MS-PBEl run on Ba2SrAg (space group Pnma), (010) surface, 16.6 Å film finished: near-Fermi-level density of states (DOS, window half-width ≈ 0.2 eV) = 1.387 states/eV per atom
MGGAC run on Ti-Nb compound Ti2Nb, (001)-oriented film, ≈13 Å thick, Ti → Hf substitution at the outermost Ti sites finished: near-Fermi-level density of states (DOS, window half-width ≈ 0.2 eV) = 1.537 states/eV per atom
PET-OMat-S (machine-learned potential) run on Ce-Ni-Bi compound CeNiBi (space group F-43m) finished: average volume per atom = 24.0 Å^3/atom
HSE06 run on AcHO2 (space group P21/m), (100) surface plane, slab thickness = 13.0 Å finished: γ_surf = 0.47 J m-2
r2SCAN run on Hf-Ru-In compound Hf5Ru4In (space group P4/mmm) finished: near-Fermi-level density of states (DOS, window half-width ≈ 0.2 eV) = 0.389 states/eV per atom
r2SCAN run on Rb3LuF6 (space group C2/m) finished: average volume per atom = 20.5 Å^3/atom
r2SCAN+SOC run on dicalcium cuprate (space group Immm), Li_{Cu}, 1 out of 5 finished: near-Fermi-level density of states (DOS, window half-width ≈ 0.4 eV) = 0.115 states/eV per atom
BEEF-vdW run on UPt2Si2 (uranium platinum silicide) (space group Fmmm), Lu_{U}, 1 out of 6 (remark: doubtful: the moment doesn't fit the electron count, so bands are partly filled on this k-mesh) finished: cell spin magnetic moment = 2.87 Bohr magnetons, maximum atom-resolved spin moment = 2.296 Bohr magnetons